Calculated properties

Calculations on a neutral O interstitial in Al4SiO8 (space group C2/m) (26-atom cell, from the pure elements) with DFT (PBE) yield an E_form of 2.25 eV.